DFT results

Compound	Symmetry	System	Method	Remark	Result
PdCs2Te2	Immm	-	PBEsol	-	me* 0.62 m_e
Al3NiPt2	P4/mmm	-	r2SCAN+rVV10	-	volume 13.4 Å^3/atom
GaYN2	P3m1	(11-20) face, 3.5 Å film	HSE06	-	calculated minimum vertical band gap 2.547 eV
Ag5Pt3Ni	Imm2	-	PBEsol	-	E_form 0.06 eV atom⁻¹
rhombohedral FeBiO3	R3c	Au substituting for Fe (Au_{Fe}), 1 in 8	LDA	-	calculated widest DOS gap near the Fermi level EF 0.377 eV; calculated HOMO-LUMO gap 0.377 eV
Ca2Mg4Zn	R-3m	(0001) surface, 7.4 Å film	HSE06	doubtful	DOS within ~0.2 eV of EF 0.454 states/eV per atom
SnGaInAu3	P2_1/m	-	HSE06	-	DOS within ~0.4 eV of EF 0.292 states/eV per atom
Pd2As3N	P21	-	HSE06	-	calculated bandgap 0.00 eV
FeLaSi3	I4mm	(100) face, 4.1 Å film	PBEsol	-	surface energy γ 1.55 J/m2
NbTa3Ti4C8	C2/m	-	PBEsol	-	DOS within ~0.4 eV of EF 0.299 states/eV per atom; arithmetic mean of the Voigt and Reuss shear moduli 219.3 GPa; Young's modulus (Voigt–Reuss–Hill average) 529.0 GPa; Hill-averaged Poisson ratio 0.206
IrV2WO8	Imm2	-	PBEsol	-	unit-cell parameter a 6.564 angstrom; lattice constant b 6.628 angstrom; unit-cell parameter c 5.675 angstrom; ρ_calc 8.151 g/cm³; mean NN distance 1.915 angstrom; smallest interatomic separation 1.843 angstrom
CuNi4Sc	F-43m	-	LDA	-	DOS within ~0.4 eV of EF 0.975 states/eV per atom
PtTiSe4	C2/m	atomically thin sheet, 2 layers	r2SCAN+rVV10+SOC	-	CBM depth below vacuum 4.91 eV
Mn2CoAl2B2	Cmmm	(100) surface, 7.1 Å film	PBEsol	-	surface energy γ 3.43 J/m2
SnNi2Sb	P-6m2	neutral Ni vacancy defect (Vac_{Ni}), 32-atom cell	AM05	-	DOS within ~0.4 eV of EF 0.514 states/eV per atom
Ga2Hf	Cmmm	neutral Hf vacancy defect (Vac_{Hf}), 36-atom cell, Hf-rich	SCAN+rVV10	doubtful: it includes the strain energy of another functional's geometry	defect formation energy 2.68 eV
Co4PtNi	P6/mmm	-	PBEsol+DMFT	-	long-time d-shell moment in the paramagnet (maximum over sites) 1.163 Bohr magnetons; largest instantaneous d-shell moment m_inst 1.741 Bohr magnetons
AlCu6Mg	P-6m2	neutral Cu vacancy defect (Vac_{Cu}) (site 2 of 2), 24-atom cell, from the pure elements	HSE06	doubtful: it includes the strain energy of another functional's geometry	defect formation energy 0.72 eV
Hf3S3Se2Te	-	atomically thin sheet	mTASK	doubtful	E_vac − E_VBM 5.23 eV
Pb2CsCl5	Immm	neutral Cs vacancy defect (Vac_{Cs}), 32-atom cell, from the pure elements	HSE06	doubtful: it includes the strain energy of another functional's geometry	defect formation energy 5.42 eV
HgMg2S3	Fdd2	(010) face, 12.1 Å film	optB88-vdW	-	E_vac − E_VBM 6.51 eV
SnCoIrSc	F-43m	(110) face, 4.4 Å film	PBEsol	-	largest atomic spin magnetic moment 0.000 Bohr magnetons
RhNaRb2Cl6	P-3m1	-	r2SCAN	-	E_form -1.70 eV atom⁻¹
CoPt2	P-62m	Cu substituting for Pt (12-fold site), 1 in 18	PBEsol	-	DOS within ~0.4 eV of EF 1.158 states/eV per atom; net spin magnetic moment per cell 24.25 Bohr magnetons; largest atomic spin magnetic moment 2.043 Bohr magnetons